First-principles data

## ordered La4Ge2.5Si0.5 (I-4, No. 82)
DFT (r2SCAN) results
mean Bader basin volume (La): 24.9 Å³
mean Bader basin volume (Ge): 35.7 Å³
mean Bader basin volume (Si): 35.6 Å³

## YNiAuIn (F-43m, No. 216)
DFT (r2SCAN) results
mean Bader basin volume (Y): 14.3 Å³
mean Bader basin volume (Ni): 17.9 Å³
mean Bader basin volume (Au): 24.4 Å³
mean Bader basin volume (In): 19.6 Å³